DFT results

HSE06 run on cubic ScPb2TaO6 finished: calculated energy gap = 3.65 eV
HSE06+D3(BJ) run on HfSnSe2Te2 in P3m1 finished: calculated energy gap = 0.00 eV
HSE06 run on tetragonal Au2 In1 Ti1 in P4/mmm, tetragonal finished: lowest optical-branch frequency at the BZ center (negative for an imaginary mode) = 59.64 cm⁻¹
r2SCAN+rVV10 run on trigonal Se3 Te1 Ti2 in P3m1, trigonal finished: theoretical density = 5.323 g cm⁻³, average nearest-neighbor distance ⟨dNN⟩ = 2.607 Å, length of lattice vector a = 3.550 Å, lattice parameter c = 13.16 Å, average distance from the Ti site to its 6 nearest neighbors = 2.629 Å